Simulation summary

Crystal, Space group, System, Method, Remark, Result
fluorite-type CoSi2, Fm-3m, "(001) biaxial strain, ε = +1%", GFN1-xTB (tight binding), -, strain energy 1.424 meV per atom; avg. in-plane stress (+ = tension) 1.616 GPa
K2Sr3La2O7, Immm, uniaxially strained by -1.2% along [100], PBEsol, -, "strain energy 1.082 meV per atom; uniaxial stress (+ tensile, − compressive) -1.476 GPa"
ZnP4, P41212, -2.4% uniaxial strain along [100], MACE-MPA-0 (machine-learned potential), -, "strain energy 1.457 meV per atom; uniaxial stress (+ tensile, − compressive) -1.924 GPa"
Zr2WMoS8, Pm, "biaxially strained by +3% in the (001) plane, cell otherwise fixed", GFN1-xTB (tight binding), doubtful: it relaxed to a cell whose proportions differ from the given one's by over 8%, strain energy 19.10 meV per atom; avg. in-plane stress (+ = tension) 5.003 GPa
ordered Zr0.5Ti0.5O2, I-4m2, "biaxially strained by +4.5% in the (001) plane, cell otherwise fixed", WC, -, strain energy 63.88 meV per atom; avg. in-plane stress (+ = tension) 15.88 GPa
CaPb3I8, -, "sheet, +3% biaxial strain in its plane", r2SCAN+rVV10, -, strain energy 7.100 meV per atom; avg. in-plane σ2D (tension > 0) 0.599 N/m
Cu5Ge2, R-3m, "(0001) biaxial strain, ε = -1.2%", PET-MAD-S 1.6 (machine-learned potential), -, strain energy 3.113 meV per atom; avg. in-plane stress (+ = tension) -3.159 GPa
La2TiFeO6, R-3, "(0001) biaxial strain, ε = -1%", SevenNet-l3i5 (machine-learned potential), -, strain energy 1.949 meV per atom; avg. in-plane stress (+ = tension) -2.471 GPa
GaAsP2Se6, P21, "biaxially strained by +2% in the (100) plane, cell otherwise fixed", PBEsol, -, strain energy 1.926 meV per atom; avg. in-plane stress (+ = tension) 0.669 GPa
cubic SrTiO3, Pm-3m, -1% uniaxial strain along [110], r2SCAN+rVV10, -, "strain energy 1.155 meV per atom; uniaxial stress (+ tensile, − compressive) -3.134 GPa"
hexagonal GeSb4Te7, P-3m1, -1.5% biaxial strain in the (0001) plane, rev-vdW-DF2, -, strain energy 3.411 meV per atom; avg. in-plane stress (+ = tension) -1.146 GPa
HfNb5N6, P-6m2, "ε = +2.4% along [11-20], all other strain components zero", MACE-MPA-0 (machine-learned potential), -, "strain energy 10.86 meV per atom; uniaxial stress (+ tensile, − compressive) 12.95 GPa"
diamond (C), -, "(001) biaxial strain, ε = -2%", AIREBO (force field), -, strain energy 17.78 meV per atom; avg. in-plane stress (+ = tension) -26.20 GPa
Ga4TeSeS2, P3m1, "(0001) biaxial strain, ε = +0.8%", PBE+D3(BJ), -, strain energy 0.926 meV per atom; avg. in-plane stress (+ = tension) 0.851 GPa
ZrPtS4, P2/m, +1.6% biaxial strain in the (100) plane, PBE+D3(BJ)-ATM, -, strain energy 4.320 meV per atom; avg. in-plane stress (+ = tension) 2.131 GPa
Sc2TaNbO8, I-4, "biaxially strained by -3% in the (001) plane, cell otherwise fixed", MACE-MPA-0+D3(BJ) (machine-learned potential), -, strain energy 32.19 meV per atom; avg. in-plane stress (+ = tension) -16.80 GPa
vacancy-ordered double perovskite Cs2SnCl6, -, "biaxially strained by -3% in the (110) plane, cell otherwise fixed", PET-OMAD-S (machine-learned potential), -, strain energy 5.304 meV per atom; avg. in-plane stress (+ = tension) -1.006 GPa
beta-NiZn, Pm-3m, "ε = -3.6% along [001], all other strain components zero", MACE-MPA-0 (machine-learned potential), -, "strain energy 8.123 meV per atom; uniaxial stress (+ tensile, − compressive) -6.426 GPa"
Hf2VCN2, Immm, "(001) biaxial strain, ε = -1.2%", PET-MAD-S 1.6 (machine-learned potential), -, strain energy 5.063 meV per atom; avg. in-plane stress (+ = tension) -6.338 GPa
ReO3-type WO3, -, uniaxially strained by -2% along [110], MACE-MPA-0 (machine-learned potential), -, "strain energy 3.677 meV per atom; uniaxial stress (+ tensile, − compressive) -4.019 GPa"
TiSi2TaC4, P3m1, -1.5% uniaxial strain along [0001], MACE-MPA-0 (machine-learned potential), -, "strain energy 2.648 meV per atom; uniaxial stress (+ tensile, − compressive) -4.632 GPa"
Ge4SSe2Te, Pm, uniaxially strained by +1.5% along [001], rev-vdW-DF2, -, "strain energy 0.568 meV per atom; uniaxial stress (+ tensile, − compressive) 0.559 GPa"
ordered Sn0.2Si0.8C, Imm2, "(001) biaxial strain, ε = -1.5%", GFN1-xTB (tight binding), -, strain energy 5.534 meV per atom; avg. in-plane stress (+ = tension) -5.167 GPa
Hg2SSe, P3m1, -2.25% biaxial strain in the (0001) plane, r2SCAN+rVV10, -, strain energy 7.069 meV per atom; avg. in-plane stress (+ = tension) -1.810 GPa
A15 Mo3Ga, Pm-3n, "ε = +1.5% along [001], all other strain components zero", PET-OMat-S (machine-learned potential), -, "strain energy 3.953 meV per atom; uniaxial stress (+ tensile, − compressive) 5.331 GPa"
PbCdSeTe, R3m, uniaxially strained by -1.6% along [0001], revTPSS, -, "strain energy 0.877 meV per atom; uniaxial stress (+ tensile, − compressive) -0.608 GPa"
antiperovskite Cr3GaN, -, "(001) biaxial strain, ε = -1%", PET-OMat-S (machine-learned potential), -, strain energy 3.018 meV per atom; avg. in-plane stress (+ = tension) -4.373 GPa
wurtzite ZnS, P63mc, uniaxially strained by -0.5% along [0001], MS2, -, "strain energy 0.245 meV per atom; uniaxial stress (+ tensile, − compressive) -0.627 GPa"
KLaSn2O6, P4/mmm, "biaxially strained by +2.4% in the (001) plane, cell otherwise fixed", PET-OMat-S (machine-learned potential), -, strain energy 15.33 meV per atom; avg. in-plane stress (+ = tension) 6.902 GPa
GaBP2, R3m, "(0001) biaxial strain, ε = -1.5%", r2SCAN, -, strain energy 5.908 meV per atom; avg. in-plane stress (+ = tension) -4.075 GPa
Pb2SnSSe2, Immm, uniaxially strained by -1.5% along [100], PBE, -, "strain energy 1.122 meV per atom; uniaxial stress (+ tensile, − compressive) -0.804 GPa"
rock-salt TiN, Fm-3m, -1.5% biaxial strain in the (110) plane, MEAM (force field), -, strain energy 8.455 meV per atom; avg. in-plane stress (+ = tension) -9.655 GPa